ZnGaSiN3 [Cc] by HSE06+BSE => reflectance R at λ = 589 nm 15.57 %, index of refraction at 589 nm 2.304
FeRhCu [P4/nmm], on the lattice of FeRhPd by r2SCAN meta-GGA => net magnetization 1.14 μB per atom
NiFe3O6 [Cmmm], -4.5% uniaxial strain along [001] by HSE06 hybrid DFT => electronic density of states near the Fermi level (within about 0.2 eV) 0.100 states/eV per atom, electron spin polarization in an energy window around EF -66.63 %, largest local magnetic moment (spin contribution) 4.081 μ_B, ΔE vs. the undeformed cell 20.97 meV per atom, uniaxial stress (+ tensile, − compressive) -14.55 GPa
K2TaBr6 [Fm-3m] by SCAN (remark: doubtful: it includes the strain energy of another functional's geometry) => enthalpy of formation -1.53 eV atom⁻¹
Hg2Be5S7 [I-4m2] by DFT (PBEsol) => mean atomic volume 16.9 Å3/atom
NiCu8In5 [Amm2] by WC => electronic density of states near the Fermi level (within about 0.4 eV) 0.295 states/eV per atom
Mn3AsCl2Br [Pm], -0.5% biaxial strain in the (010) plane by DFT (PBEsol) => lattice parameter along the a axis 6.672 Å, b-axis lattice constant 3.877 Å, cell length c 7.355 Å, crystal density 3.409 g/cm3, average nearest-neighbor distance 2.420 Å, shortest As–neighbor distance in the first coordination shell 2.443 Å
Ruddlesden-Popper Sr2FeO4, spins parallel by DFT-LDA => mean atomic volume 12.2 Å3/atom
Mo2Ir3Zn [P4/mmm] by MACE-MPA-0 (machine-learned potential) (remark: without LO-TO splitting) => maximum zone-center phonon frequency (no LO-TO splitting) 218 cm^-1
Rb2TiBrCl5 [I4mm], +0.75% uniaxial strain along [110] by mTASK => calculated smallest valence-to-conduction band gap at the same k-point 2.929 eV
C6H8N2 [P21/c] by PET-MAD-S 1.6+D3(BJ) (machine-learned potential) (remark: without LO-TO splitting) => maximum zone-center phonon frequency (no LO-TO splitting) 3139 cm^-1
ScSiGe [Cmcm] by WC (remark: doubtful) => electronic density of states near the Fermi level (within about 0.2 eV) 0.376 states/eV per atom
WCr2PtC [P4/mmm], +1% biaxial strain in the (001) plane, other dimensions held by rMGGAC => electronic density of states near the Fermi level (within about 0.4 eV) 0.624 states/eV per atom, largest local magnetic moment (spin contribution) 2.395 μ_B
SrPtGa2Si [I4mm], at 10 GPa by r2SCAN meta-GGA => mean atomic volume 18.0 Å3/atom
Ru2HfVN4 [R3m] by v2-sregTM => net magnetization 0.12 μB per atom
PbCdSTe [I-4m2] by r2SCAN meta-GGA => mean atomic volume 27.8 Å3/atom
NaCuSe [Cmme] by DD-r2SCANH => calculated energy band gap 3.46 eV
Hf3Cr2In3 [Immm] by MACE-MPA-0 (machine-learned potential) (remark: not the ground state; doubtful: it relaxed to a cell whose proportions differ from the given one's by over 8%) => bulk modulus K 100 GPa
VRu2Ga [Pm-3m] by PET-MAD-S 1.6 (machine-learned potential) => transverse sound velocity vt of the polycrystalline aggregate 3.205 km s⁻¹, elastic Debye temperature θD 447.6 K
La2FeIr4Ge3 [P-4m2] by optB86b-vdW (remark: not the ground state) => net magnetization 0.23 μB per atom
Hf3FeRh2 [P4/mmm], -1.2% biaxial strain in the (001) plane by r2SCAN meta-GGA => calculated energy band gap 0.00 eV
HfZrPtSe6 [Cm] by DFT-LDA (remark: doubtful: it includes the strain energy of another functional's geometry) => enthalpy of formation -0.97 eV atom⁻¹
NiCo4Pd [P3m1] by DFT (PBEsol) => crystal density 9.904 g/cm3, average nearest-neighbor distance 2.430 Å, lattice parameter along the a axis 2.529 Å, cell length c 12.13 Å, mean distance d_avg of the 12 nearest atoms from the Ni site 2.533 Å
CuOF [Pna2_1] by rVV10 (remark: doubtful) => enthalpy of formation -0.93 eV atom⁻¹